Calculations on CsKLi2Sn2S4 (Cm) with PET-OMAD-S (machine-learned potential) (remark: doubtful: the cell and its end members may not have kept one structure) yield an energy relative to the composition-weighted average of KLiSnS2 and CsLiSnS2 in their C2/m forms of 9.989 meV atom⁻¹.